Calculated properties

Calculations on Ir2CuO6 (space group P42/mnm) with PBEsol (remark: without LO-TO splitting) yield a highest-frequency Γ mode without LO–TO splitting of 744 cm-1.
Calculations on Ba4Zn2As2BiSb (space group Pm) with SevenNet-0 (machine-learned potential) yield a ΔEf of -0.91 eV/atom.
With MACE-MPA-0 (machine-learned potential), we obtain for an iron atom occupying a ruthenium lattice site (FeRu) (next to 7 Ru and 6 Si) in Ru₅Si₃ (space group #55) (1 in 20) a substitution energy E_sub of 0.35 eV.
With PBEsol+SOC, we obtain for a (0 1 0)-oriented surface of CaMn₂Bi₂ (space group #11) (4.0 Å film) (remark: not the ground state) a net magnetization of 1.59 Bohr magnetons per atom.
Calculations on a (1 1 0)-oriented surface of ZrPt₅Zn₄ (space group #123) (4.1 Å film) with r2SCAN yield a specific surface energy of 1.63 J/m2.
Calculations on the (010) surface of La4N2SSe2 (space group C2/m) (4.0 Å film) with HSE06 yield a calculated electronic band gap of 2.19 eV.
With HSE12s, we obtain for a (0 0 1)-oriented surface of TaVSi (space group #62) (11.8 Å film) a calculated electronic band gap of 0.00 eV.
With r2SCAN, we obtain for ZrMn₃In₆ (space group #6) a ΔEf of -0.08 eV/atom.
With HISS, we obtain for a tin atom occupying an aluminum lattice site (SnAl) in Sr₃NiAl₃Ge₂ (space group #189) (11.1% Sn) a N(E) within ~0.4 eV of EF of 0.279 states/eV per atom.
With r2SCAN, we obtain for a niobium atom occupying a selenium lattice site (NbSe) in CuSeO₄ (space group #15) (1 in 6) a net magnetic moment of the simulation cell (spin only) of 5 Bohr magnetons and a largest local magnetic moment (spin contribution) of 0.694 Bohr magnetons.
With r2SCAN, we obtain for a chromium atom occupying a tungsten lattice site (CrW) in Nb₅WC₃ (space group #156) (1 in 4) a substitution energy E_sub of 0.69 eV.
Calculations on Sr2ScBiO6 (space group P21/c) with PBEsol yield a bulk modulus B0 of 137 GPa.